## P-3m1 Hf2N2S(01-11) on P-1 CaGe2O5(10-1)
r²SCAN+rVV10 results
ideal work of separation (W_sep): 1.69 J/m2
shortest interfacial contact distance: 1.82 Å
interfacial dipole: -0.577 eV

## Im-3m Li(100) on Fm-3m ZrC(100)
r²SCAN+rVV10 results
ideal work of separation (W_sep): 1.61 J/m2
shortest interfacial contact distance: 2.06 Å
CPD: -1.08 eV

## cubic zinc sulfide (110) with a chrome carbide (001) overlayer
r²SCAN+rVV10 results
remark: this method failed a lab check: work of separation
ideal work of separation (W_sep): 2.19 J/m2

## R3m BaTiO3(11-20) on P-43m Cu3VSe4(110)
r²SCAN+rVV10 results
ideal work of separation (W_sep): 0.889 J/m2
shortest interfacial contact distance: 1.90 Å

## lead fluoride (111) with a chromium germanium telluride (0001) overlayer
r²SCAN+rVV10 results
ideal work of separation (W_sep): 0.311 J/m2
shortest interfacial contact distance: 3.13 Å
interfacial dipole: -0.156 eV

## AlGaN2 (100) [wurtzite (11-20)] with a lanthanum disilicate (011) overlayer
r²SCAN+rVV10 results
ideal work of separation (W_sep): 1.51 J/m2
shortest interfacial contact distance: 1.88 Å
interfacial dipole: -3.26 eV

## scandium(III) sulfide (001) with an InGaSb2 (112) [zincblende (110)] overlayer
r²SCAN+rVV10 results
ideal work of separation (W_sep): 0.388 J/m2
shortest interfacial contact distance: 2.68 Å
interfacial dipole: -0.0524 eV

## vanadium phosphide (10-10) with a PtAl (100) overlayer
r²SCAN+rVV10 results
ideal work of separation (W_sep): 2.14 J/m2
shortest interfacial contact distance: 2.28 Å
CPD: -0.308 eV

## GST124 (0001) with a titanium nitride (100) overlayer
r²SCAN+rVV10 results
remark: this method failed a lab check: work of separation
ideal work of separation (W_sep): 0.611 J/m2

## t-ZrO2 (001) with a SrNbO3 (101) overlayer
r²SCAN+rVV10 results
remark: this method failed a lab check: work of separation
ideal work of separation (W_sep): 1.43 J/m2

## R32 Ni3S2(10-11) on Fm-3m TaN(100)
r²SCAN+rVV10 results
ideal work of separation (W_sep): 1.81 J/m2
shortest interfacial contact distance: 1.96 Å
CPD: 1.64 eV

## tin (100) on top of rock salt-structured vanadium nitride (001)
r²SCAN+rVV10 results
separation work: 1.14 J/m2
work of adhesion (capped at twice the metal surface energy): 1.14 J/m2
wetting angle: 22.1 °
film–substrate separation: 2.75 Å